vapor-phase oxidative addition (OA) step RhCl(CO)2 + GeH4 → RhH(GeH3)Cl(CO)2 by transition-state theory with Eckart tunneling on PW6B95-D3(BJ)//ωB97X-D3(BJ) (remark: the same calculation in ωB97M-V missed its lab check on rates; in ωB97M-V at 300 °C it's limited by collisions, so only an upper bound; overstated, as the saddle lies below the reactants; may be far slower at low pressure) → log10 k at 100 °C (high-pressure limit, k in cm³ molecule⁻¹ s⁻¹) -9.5, log10 k at 200 °C (high-pressure limit, k in cm³ molecule⁻¹ s⁻¹) -9.5, log10 k at 300 °C (high-pressure limit, k in cm³ molecule⁻¹ s⁻¹) -9.4, log10 k at 400 °C (high-pressure limit, k in cm³ molecule⁻¹ s⁻¹) -9.5
a free-standing (100) film of 8 cation layers cut from tetragonal (P42/nmc) Hf0.5Zr0.5O2, indexed on a 3.6 × 3.6 × 5.2 Å cell, Hf and Zr in alternate planes, with 1 NH3 taken up on each face per 37 Å² cell by one-shot HSE06 on r2SCAN+rVV10 orbitals and geometries (remark: not checked against measurements; the bare film is only metastable; it may have no barrier to the lower form; sensitive to the arrangement of H; only metastable) → ionization energy shift with respect to the bare film (referenced to the bulk band edge, average of both faces) -0.89 eV
TiSi2 (space group Cmcm, no. 63), interstitial vanadium by r2SCAN meta-GGA (remark: not checked against measurements) → E_sol(V) vs. bulk V 2.65 eV
Si-Si oxidation in the Si(OH)3-SiH2OH silicon cluster model by H2O2(aq), 3 additional explicit water molecules, 1 M etchant, stepwise oxidation by ωB97M-V/C-PCM//B3LYP-D4 (remark: this method missed its lab check; the change with temperature is unreliable) → log10 of the pseudo-first-order Eyring rate constant per bond in s⁻¹ at 80 °C and 1 mol/L etchant -3.0
adsorbed O atom on δ-phase Ni2Si(100) (setting b < a < c) with Ni termination and a precoverage of 5.7 CO per nm², supercell area of 1.05 nm² by rev-vdW-DF2 → d(O_ads–Si_surf), shortest 1.61 Å, d(O_ads–Ni_surf), shortest 1.87 Å
wurtzite GaN (space group P63mc), In on Ga's site next to interstitial H, charge -1, atom: N with 3 Ga at 1.89 to 1.95 Å and 1 In at 2.14 Å, 2.1 Å from the defect by PBEsol ΔSCF on r2SCAN geometries (remark: such values missed their lab check) → change in nitrogen 1s binding energy from its perfect-crystal value -0.97 eV
hexagonal La2O3 (space group P-3m1, no. 164), vacancy–nitrogen defect pair (VO–NO), charge 0, spin 1/2, on the O site with 6 La at a mean 2.73 Å and the O site with 4 La at a mean 2.39 Å, about Cs symmetry, nucleus: La with 1 N at 2.33 Å and 5 O at 2.33 to 2.84 Å, 4.09 Å from the atom with the most spin, mean of 2 alike by PBEsol on HSE06 geometries → net spin within the atom's Voronoi cell 0.116 electrons
the aqueous oxidation of the Ge-Si bond of GeH(OH)2-SiH3 (a cluster model of SiGe) by H2SO5, 3 further explicit waters, etchant at 1 mol/L, its parts already together, multistep oxidation by LC-ωPBE-D3(BJ)/SMD//B3LYP-D4 (remark: this method missed its lab check; the change with temperature is unreliable; ωB97M-V's barriers for Ge and SiGe are far above those from measured etch rates) → log10 of the per-bond transition state theory rate in s⁻¹ at 80 °C with 1 M preformed etchant complex -1.6, log10 of the per-bond transition state theory rate in s⁻¹ at 130 °C with 1 M preformed etchant complex -1.1
glassy InGaZnO4, O atom (neighbours Ga at 1.92 Å (which has 4 O), In at 2.12 Å (5 O), Zn at 2.19 Å (4 O), In at 2.29 Å (4 O); 2.54 Å from the defect) at an O vacancy holding one H (charge -1; as H on metal; the missing O was bonded to 3 In and 1 Zn; nearest metals In at 1.7 Å, Zn at 1.7 Å, In at 2.1 Å, In at 2.5 Å and Ga at 3.6 Å) by HSE06 ΔSCF on r2SCAN geometries (remark: not checked against measurements; a learned potential made the glass; it may ionize in a larger cell; metals trap two of the electrons, and in HSE06 such forms are almost never as stable as charge +1; without the cell's charged background, about 0.2 eV higher per unit of positive charge) → O 1s BE shift vs. mean O BE of the defect-free film 0.18 eV
amorphous 3:2:1 indium-gallium-zinc oxide, O atom (bonded to 4 In; 2.76 Å from the defect) at an O vacancy with one H 6.8 Å away (charge +1; as H on metal; the missing O was bonded to 2 In, 1 Ga and 1 Zn; the metals nearest to the vacant site are Zn at 1.9 Å, In at 1.9 Å, Ga at 2.3 Å, In at 2.5 Å and In at 3.4 Å) by r2SCAN meta-GGA (remark: such values missed their lab check; a learned potential made the glass; includes a lasting rearrangement of the glass) → C_Q(¹⁷O) 2.32 MHz, ηQ 0.80
cubic Y2O3 (space group Ia-3, no. 206), hafnium-for-yttrium substitution (HfY), at the Y site with 6 O neighbors (average distance 2.28 Å), spin moment 0 μB in the +1 charge state and 1 μB in the 0 charge state, with the +1 charge state in a metastable structure by DD-r2SCAN (remark: such values missed their lab check) → lattice relaxation energy in charge state +1, starting from the relaxed structure of charge state 0 1.40 eV, HR factor, q = +1, starting at the q = 0 geometry 36, effective phonon energy ħΩ in charge state +1, along the +1/0 configuration coordinate 34 meV, effective phonon energy ħΩ in charge state 0, along the +1/0 configuration coordinate 34 meV
amorphous 1:3:6 indium-gallium-zinc oxide, Zn atom (bonded to 4 O; 3.19 Å from the defect) at interstitial H (charge -1; as H on metal; nearest metals Zn at 1.6 Å, Zn at 1.7 Å, Zn at 2.9 Å, Zn at 3.1 Å and Zn at 3.2 Å) by LAK on r2SCAN geometries (remark: such values missed their lab check; a learned potential made the glass; usually not the lowest form at this charge; includes a lasting rearrangement of the glass; the sign means little, as η is near 1) → C_Q (e²qQ/h) of ⁶⁷Zn -17.6 MHz
dissociation of adsorbed O2 into 2 O adatoms on Ir(211) at a Cp coverage of 1.6 nm⁻², supercell area of 1.82 nm² by r2SCAN+rVV10//rev-vdW-DF2 (remark: the same calculation in rev-vdW-DF2 missed its lab check on clean surfaces' barriers; any barrier to entering the layer is left out) → transition-state energy relative to the gas-phase reactant -2.54 eV
wurtzite ZnO doped with Si (2.08% of cation sites), charge-compensated by cation vacancies (2.08% of cation sites), zero external stress, single Zn46SiO48 SQS cell, lowest-lying free (unconstrained) switching path found, 48-f.u. cell by DFT-LDA (remark: not checked against measurements) → activation barrier for ferroelectric switching 59.3 meV per formula unit
AlF3, F recoil, 176-atom α-AlF3 supercell at 0 K, 2-fold Al-coordinated recoil atom, v ∥ [0.86 0.14 -1 0.32], 29° to the nearest bond, b = 0.9 Å for the Al atom 1.6 Å ahead, one trajectory, T_recoil = 29.7 eV by r2SCAN molecular dynamics → E_kin of the PKA at 29.95 fs 5.60 eV, E_kin of the PKA at 46.52 fs 0.87 eV, E_kin of the PKA at 69.41 fs 0.07 eV, E_kin of the PKA at 101.11 fs 0.37 eV, E_kin of the PKA at 151.93 fs 0.06 eV, E_kin of the PKA at 226.25 fs 0.06 eV
SiCl4 at Si-terminated MoSi2(112) (tetragonal polymorph) precovered by 2.4 (CH3)3CN per nm², supercell area of 1.65 nm² by optB88-vdW//rev-vdW-DF2 (remark: the same calculation in rev-vdW-DF2 missed its lab check on clean surfaces) → E_ads (negative if bound) -0.57 eV
clean (-111) surface of monoclinic HfO2, one impact of a neutral 50 eV Ar atom, angle of incidence 30° (normal = 0°), 0.55 Å from Hf 1.2 Å below the top and 1.68 Å from O 0.6 Å below the top, 0 K by r2SCAN+rVV10 on r2SCAN geometries (remark: not checked against measurements; one trajectory, not a mean) → total-energy difference, final state (relaxed slab, departed species at rest) minus initial state (undisturbed slab, free projectile) 3.98 eV
isolated Ti adatom at a close-packed step edge of Rh(100) by r2SCAN+rVV10 (remark: this method missed its lab check on barriers; the program warned about an electronic state; the slab's magnetism may be an artefact) → diffusion barrier for hops on the terrace above the step 0.747 eV, activation energy for adatom hopping along the foot of the step 0.689 eV, E_hop for descent over the step (from the upper edge) 1.326 eV, Ehrlich–Schwoebel barrier for hopping (step-descent saddle energy minus terrace saddle energy) 0.860 eV, Ea for step descent by exchange (initial state at the upper step edge) 0.743 eV, ESB for descent by exchange (descent transition state relative to terrace transition state) 0.277 eV
zero-bias junction of w-ZnO(0001) with N-terminated ZrN(111) on both sides, sharp-interface monodomain model, 8 cation planes, ZrN (NaCl prototype, Fm-3m) strained to the film's in-plane cell by PBEsol with a finer k-mesh on r2SCAN+rVV10 geometries (remark: the same calculation in HSE06 missed its lab check; carriers spilled into the film in r2SCAN+rVV10, so barriers and fields reflect a pinned band edge, not the interface) → electron injection barrier at the electrode from which the polarization points away 0.89 eV, Φn (P pointing toward the interface) -0.24 eV, p-type SBH (polarization away from the interface) -0.17 eV, p-type Schottky barrier with polarisation pointing towards the interface 0.96 eV
Ni-doped Σ3 (112)[1-10] symmetric tilt grain boundary of fcc Al, 1 solute atom per 0.78 nm² by RPBE (remark: the same calculation in r2SCAN missed its lab check; may depend on the cell's size) → segregation energy at the most stable site, relative to a substitutional site in bulk Al (negative = favorable segregation) -0.56 eV
Nb (space group Im-3m, no. 229), free-standing (110) slab, 1.17 nm thick,, slab of 5 atomic layers, ordered H adlayer (6.4 atoms/nm²) on the top surface, 300 K, transport along [1-1-1] by PBEsol on rescaled r2SCAN geometries (remark: not checked against measurements) → width-normalized ballistic conductance at ΔEF = -0.2 eV 20.0 G₀/nm, width-normalized ballistic conductance at ΔEF = -0.1 eV 18.9 G₀/nm, width-normalized ballistic conductance at ΔEF = +0.1 eV 16.7 G₀/nm, width-normalized ballistic conductance at ΔEF = +0.2 eV 16.5 G₀/nm
a-Si:H with C_H = 10 at.% (simulation cell: H12Si108), reaction Si-H + H2S → Si-SH + H2 of one molecule with one Si-H bond, mean of representative bonds, n = 3 by r2SCAN on r2SCAN+rVV10 geometries (remark: barely checked against measurements; a learned potential made the glass; probably about 0.2 eV too low, to judge by coupled cluster on molecules; at some sites it includes the molecule's move from another atom, where it may react more easily) → energy barrier relative to the most stable pre-reaction complex at the bond 1.40 eV
hydroxylated monoclinic ZrO2(001), with 7.5 bridging OH per nm², after replacing 1.9 OH per nm² by Cl, reaction OH(surface) + HCl(g) → Cl(surface) + H2O(g), 1.07 nm² cell by rev-vdW-DF2//r2SCAN+rVV10 (remark: not checked against measurements) → average reaction energy from zero to this coverage 0.01 eV, mean reaction energy between 0.9 nm⁻² and this coverage 0.01 eV
polar orthorhombic (Pca21) ZrO2 with Si on 3.12% of the cation sites and Ce on 3.12% of the cation sites, zero stress, single Zr30SiCeO64 SQS cell, homogeneous polarization switching with polar and spacer layers interchanged by HSE06 on r2SCAN+rVV10 geometries (remark: not checked against measurements) → activation barrier for ferroelectric switching 14.3 meV per formula unit